DFT results

Formula, Space group, System, Method, Wavenumber of the lowest-lying optical phonon at the Brillouin zone centre (negative if imaginary) [cm-1]
Zr2RuN3, P-3m1, -, PBEsol, 141.0
Ca1 Cu2 Ge1 Te4, "I4̄2m, no. 121", "(100) in-plane biaxial strain of -2.4%, no out-of-plane cell relaxation", PBEsol, -29.57